The etch step (*Si)2(*SiF)GeF + HF(g) → (*Si)(*SiF)GeF2 + *SiH (HF breaking the Ge-Si back bond; Ge in place of the reacting Si atom) on dimer-reconstructed Si(100)-(2×1) surface with each dimer atom capped by one F (1.18 nm^2 surface supercell) was studied in RPBE//r2SCAN+rVV10 (remark: not checked against measurements), where its adsorption energy before reaction (negative if bound) equals -0.13 eV and its reaction energy (from the separated reactants to the product) equals 0.51 eV. Within ωB97M-V//r2SCAN+rVV10, the etch step (*O)2Si(OH)2 + HCl(g) → (*O)SiCl(OH)2 + *OH (HCl breaking the Si-O back bond) on hydroxylated low-quartz SiO2(0001) with 9.7 geminal Si-OH per nm² (1.44 nm^2 surface supercell) (remark: not checked against measurements) is found to have an adsorption energy before reaction (negative if bound) of -0.26 eV, a reaction energy (from the separated reactants to the product) of 0.99 eV and a reaction energy (from the separated reactants to the product, at the best site found) of 0.36 eV.